Simulation summary

| Formula | Symmetry | Case | Theory | Result | experiment |
|---|---|---|---|---|---|
| tetragonal ordered InAs₀.₅P₀.₅ | P4̄m2, no. 115 | - | HSE06 hybrid DFT | computed band gap 0.82 eV | - |
| tetragonal Ir₃Ni₃Ti₂ | P4mm, no. 99 | - | r2SCAN+rVV10 | mean surface energy of the equilibrium shape 3.043 J/m²; share of the equilibrium shape on its main form of face 42 %; flatness of the equilibrium shape 1.08; elongation of the equilibrium shape 1; sphericity of the equilibrium shape 0.95; formation energy of a 5 nm particle -0.284 eV per atom | - |
| orthorhombic Zn₃BO₇P | Pna2₁, no. 33 | - | DD-r2SCANH with spin-orbit coupling | computed band gap 6.92 eV | - |
| Na2AgSb | Cmcm | - | r2SCAN meta-GGA | magnetic moment 0.00 μB per atom | - |
| BaZnS2 | Pnma | - | r2SCAN+rVV10 | density 4.53 g/cm³; energy above competing phases 27 meV/atom; cohesive energy 4.20 eV/atom | - |
| tetragonal Al₅Mn₃ | I4/mmm, no. 139 | neutral manganese monovacancy, manganese chemical potential at its upper limit | r2SCAN meta-GGA | formation energy 1.44 eV | - |
| hexagonal Fe₅Si₃ | P6₃/mcm, no. 193 | - | r2SCAN+rVV10 | mean energy of a set of vacancies 1.32 eV | - |
| Zr2TcTl | Fm-3m | (110) surface | r2SCAN meta-GGA | surface energy 1.29 J/m² | - |
| D019 InTi₃ | - | (101̄0) face | r2SCAN meta-GGA | surface energy 1.80 J/m² | - |
| Mg2ScSbO6 | R3 | - | HSE06 hybrid DFT | formation energy -2.59 eV per atom | - |
| orthorhombic Co₂FeTb₂ | Cmce, no. 64 | - | r2SCAN meta-GGA | density 9.09 g/cm³; energy above competing phases 64 meV/atom; states at Fermi level 0.70 per eV per atom | - |
| monoclinic Li₃ZnCO₇P | P2₁, no. 4 | - | r2SCAN meta-GGA | magnetic moment 0.00 μB per atom | - |
| monoclinic HgRb₄Se₃ | Cc, no. 9 | (010) face | the study of adsorption in HSE06 (starting from r2SCAN+rVV10's structures) | adsorption energy of H by HSE06 0.52 eV | - |
| zinc-blende CdTe | F-43m | - | G0W0 from r2SCAN | computed band gap by G0W0 1.78 eV | band gap 1.5 eV (zinc blende) |
| Mg2IrSn | P63/mmc | - | GGA-PBEsol | formation energy -0.40 eV per atom | - |
| zinc-blende BeTe | - | - | G0W0 from r2SCAN | computed band gap by G0W0 3.27 eV | band gap 2.8 eV (indirect) |
| monoclinic Zr₃Sc₂Ge₄ | P2₁/c, no. 14 | (001) face | GGA-PBEsol | surface energy 1.74 J/m² | - |
| monoclinic Ni₂ZrY | P2₁/m, no. 11 | - | r2SCAN meta-GGA | formation energy -0.41 eV per atom | - |
| triclinic Ga₂Zn₃CdAg₂S₈ | P1, no. 1 | - | an optimally tuned hybrid (PBE-based, with a spin-orbit correction) | computed excess of the least direct gap over the band gap, by the optimally tuned hybrid 0.00 eV | - |
| tetragonal BeHgSi₂N₄ | I4̄, no. 82 | (100) face | r2SCAN meta-GGA | surface energy 1.57 J/m² | - |
| LaFeB | P4/nmm | - | r2SCAN+rVV10 | exfoliation energy 73.32 meV/Å² | - |
| orthorhombic Hf₃BN₂ | Immm, no. 71 | - | GGA-PBEsol | formation energy -1.52 eV per atom | - |
| hexagonal Mg₂La | P6₃/mmc, no. 194 | - | r2SCAN meta-GGA | density 3.67 g/cm³; energy above competing phases 13 meV/atom; cohesive energy 2.59 eV/atom; states at Fermi level 0.96 per eV per atom | Mg2La (Fd-3m): density 3.677 g/cm³ |
| AgHg2InS4 | I-42m | (101) surface | r2SCAN meta-GGA | surface energy 0.29 J/m² | - |
| sulvanite-type Cu3VTe4 | P-43m | - | r2SCAN+rVV10 | density 6.25 g/cm³; energy above competing phases -26 meV/atom; cohesive energy 3.69 eV/atom | - |
| tetragonal ordered Sn₀.₅Ge₀.₅S₂ | I4̄, no. 82 | - | r2SCAN meta-GGA | magnetic moment 0.00 μB per atom | - |
| tetragonal Mn₂Si | I4/mmm, no. 139 | - | r2SCAN meta-GGA | energy of the cheapest swap of two unlike atoms 0.55 eV | - |
| tetragonal Cd₃SiO₅ | P4/nmm, no. 129 | - | r2SCAN meta-GGA | bulk modulus 140 GPa | - |
| Hf2NiAsP | P63/mmc | - | r2SCAN meta-GGA | formation energy -1.15 eV per atom | - |
| tetragonal InHfRh₂ | I4/mmm, no. 139 | (213) face | r2SCAN meta-GGA | work function 4.25 eV | - |
| Ni7PdSi8 | P-1 | (011) surface, no spin | r2SCAN meta-GGA | surface energy 1.78 J/m² | - |
| tetragonal Be₂Nd₂GeO₇ | P4̄2₁m, no. 113 | (201) face | r2SCAN meta-GGA | surface energy 1.24 J/m² | - |